## ZnCd₂C₃N₆ (space group C2/m)
r²SCAN+D3(BJ)-ATM results
highest zone-centre vibration of the computed cell: 2056 cm⁻¹